Task: estimate the scalar-relativistic PBE0 result for an isolated pair of neutral Mn and Hg atoms (lowest electronic state found, relative to the separate atoms) (remark: not checked against measurements).
Answer: energy relative to the separated atoms at R = 1.3 Å 51.45 eV, energy relative to the separated atoms at R = 1.4 Å 35.29 eV, energy relative to the separated atoms at R = 1.5 Å 24.39 eV, energy relative to the separated atoms at R = 1.6 Å 16.62 eV, energy relative to the separated atoms at R = 1.8 Å 7.707 eV and energy relative to the separated atoms at R = 2 Å 3.562 eV

Task: estimate the scalar-relativistic ωB97M-V result for the O–Ca pair (neutral atoms, isolated) (lowest electronic state found, relative to the separate atoms) (remark: not checked against measurements).
Answer: energy relative to the separated atoms at R = 0.1 Å 11715.6 eV, energy relative to the separated atoms at R = 0.125 Å 8218.5 eV, energy relative to the separated atoms at R = 0.15 Å 6052.4 eV, energy relative to the separated atoms at R = 0.2 Å 3553.9 eV, energy relative to the separated atoms at R = 0.25 Å 2228.6 eV and energy relative to the separated atoms at R = 0.3 Å 1477.7 eV

Q: What does scalar-relativistic LDA give for an isolated pair of neutral Cu and Mo atoms (lowest electronic state found, relative to the separate atoms) (remark: not checked against measurements)?
A: The energy relative to the separated atoms at R = 2.2 Å is -2.317 eV.

Task: estimate the scalar-relativistic LDA result for an isolated pair of neutral Sr and Zr atoms (lowest electronic state found, relative to the separate atoms) (remark: not checked against measurements).
Answer: energy relative to the separated atoms at R = 2.2 Å 0.191 eV, energy relative to the separated atoms at R = 2.4 Å -0.622 eV and energy relative to the separated atoms at R = 2.6 Å -1.049 eV

Q: What does scalar-relativistic ωB97M-V give for an isolated pair of neutral C and Ne atoms (lowest electronic state found, relative to the separate atoms) (remark: not checked against measurements)?
A: The energy relative to the separated atoms at R = 0.7 Å is 53.80 eV, the energy relative to the separated atoms at R = 0.8 Å is 30.91 eV, the energy relative to the separated atoms at R = 0.9 Å is 18.41 eV, the energy relative to the separated atoms at R = 1 Å is 11.44 eV, the energy relative to the separated atoms at R = 1.1 Å is 7.435 eV and the energy relative to the separated atoms at R = 1.2 Å is 5.022 eV.

Q: What does scalar-relativistic PBE0 give for the Mn–Mo pair (neutral atoms, isolated) (lowest electronic state found, relative to the separate atoms) (remark: not checked against measurements)?
A: The energy relative to the separated atoms at R = 0.25 Å is 10688.2 eV, the energy relative to the separated atoms at R = 0.3 Å is 7003.2 eV, the energy relative to the separated atoms at R = 0.35 Å is 4668.9 eV, the energy relative to the separated atoms at R = 0.4 Å is 3252.4 eV, the energy relative to the separated atoms at R = 0.45 Å is 2331.4 eV and the energy relative to the separated atoms at R = 0.5 Å is 1704.4 eV.

Task: estimate the scalar-relativistic PBE0 result for the Ti–Zn pair (neutral atoms, isolated) (lowest electronic state found, relative to the separate atoms) (remark: not checked against measurements).
Answer: energy relative to the separated atoms at R = 0.5 Å 1149.0 eV, energy relative to the separated atoms at R = 0.6 Å 603.8 eV, energy relative to the separated atoms at R = 0.7 Å 344.9 eV, energy relative to the separated atoms at R = 0.8 Å 210.8 eV, energy relative to the separated atoms at R = 0.9 Å 133.7 eV and energy relative to the separated atoms at R = 1 Å 85.84 eV

Task: estimate the scalar-relativistic MP2 result for the Kr–Tl pair (neutral atoms, isolated) (lowest electronic state found, relative to the separate atoms) (remark: not checked against measurements; lacks spin-orbit coupling, which matters here).
Answer: energy relative to the separated atoms at R = 3 Å 0.129 eV, energy relative to the separated atoms at R = 3.25 Å 0.004 eV and energy relative to the separated atoms at R = 3.5 Å -0.037 eV